Computed values

At the optB88-vdW level, hexagonal Mo₂N (space group P6₃/mmc) shows a density of states within about 0.2 eV of the Fermi energy of 0.867 states/eV per atom. According to DFT-PBEsol, tetragonal GdInAl₃ (space group I4mm) (remark: not the ground state) has a density of states within about 0.2 eV of the Fermi energy of 0.623 states/eV per atom, a near-E_F spin polarization of -27.93 %, an elastic stiffness constant C11 of 75.33 GPa, an elastic stiffness constant C12 of 72.11 GPa, an elastic stiffness constant C13 of 55.23 GPa and an elastic stiffness constant C33 of 97.36 GPa. At the DFT-PBEsol level, tetragonal EuAgSF (space group P4/nmm) shows a density of states within about 0.2 eV of the Fermi energy of 2.646 states/eV per atom, a near-E_F spin polarization of 98.02 %, a Voigt–Reuss–Hill shear modulus of 30.81 GPa, a modulus of elasticity (Hill average) of 81.13 GPa, an elastic stiffness constant C11 of 123.7 GPa and an elastic stiffness constant C12 of 54.12 GPa. According to DFT-r2SCAN, MoPd (space group Pmma) has a density of states within about 0.2 eV of the Fermi energy of 0.759 states/eV per atom, an avg. Fermi velocity v_F of 3.860 10⁵ m/s, a Voigt–Reuss–Hill shear modulus of 101.5 GPa, a modulus of elasticity (Hill average) of 267.9 GPa, a ν (Hill average) of 0.320 and a longitudinal wave speed c_L in a polycrystal of 5.854 km s⁻¹. At the DFT-HSE06 level, hexagonal LuCuSn (space group P6₃/mmc) shows a density of states within about 0.2 eV of the Fermi energy of 0.229 states/eV per atom. According to r²SCAN+SOC, hexagonal Cu₃Sn (space group P6₃/mmc) (remark: doubtful) has a density of states within about 0.2 eV of the Fermi energy of 0.281 states/eV per atom. At the DFT-r2SCAN level, tetragonal LaGeAl₃ (space group I4mm) shows a density of states within about 0.2 eV of the Fermi energy of 0.326 states/eV per atom, a Drude plasma energy ħω_p averaged over directions of 4.663 eV, an in-plane Drude plasma frequency of 4.307 eV, an unscreened plasma frequency along c of 5.304 eV, a (ρλ)_avg over directions of 17.45 10⁻¹⁶ Ω m² and a basal-plane ρλ of 20.19 10⁻¹⁶ Ω m². According to OFR2, Y2TaNbSi2 (space group P-4m2) has a density of states within about 0.2 eV of the Fermi energy of 0.994 states/eV per atom. At the DFT-HSE06 level, NbZr2C (space group Cmcm) (+2% biaxial strain in the (010) plane) shows a density of states within about 0.2 eV of the Fermi energy of 0.707 states/eV per atom, a strain energy E_s of 11.56 meV/atom and an avg. in-plane stress (+ = tension) of 5.403 GPa. According to DFT-PBEsol, tetragonal NiCuIn₄ (space group P4/mmm) (pressure: 6 GPa) has a density of states within about 0.2 eV of the Fermi energy of 0.328 states/eV per atom. According to DFT-PBEsol, cubic TiIrCoAl (space group F4̄3m) (pressure: 8 GPa) (remark: doubtful: the average over energy may be far from the value at the Fermi level itself, and can even change the other way) has a density of states within about 0.2 eV of the Fermi energy of 0.403 states/eV per atom and a near-E_F spin polarization of 61.86 %. At the v2-sregTM level, tetragonal ordered Mg₁.₅Zn₀.₅Au (space group P4/mmm) shows a density of states within about 0.2 eV of the Fermi energy of 0.280 states/eV per atom. According to DFT (LDA), tetragonal ordered Mg₀.₂₅Hg₀.₇₅O (space group I4/mmm) has a density of states within about 0.2 eV of the Fermi energy of 0.106 states/eV per atom. According to DFT-r2SCAN, tetragonal ZrNbSn₂Sb₂ (space group P4mm) (in the ZrNbGe₂Sb₂ lattice) has a density of states within about 0.2 eV of the Fermi energy of 0.274 states/eV per atom. At the MN15-L level, cubic NbIrNiAl (space group F4̄3m) shows a density of states within about 0.2 eV of the Fermi energy of 1.088 states/eV per atom and an avg. Fermi velocity v_F of 2.087 10⁵ m/s. At the PBEsol+SOC level, trigonal V₆N (space group P3̄1m) shows a density of states within about 0.2 eV of the Fermi energy of 1.377 states/eV per atom.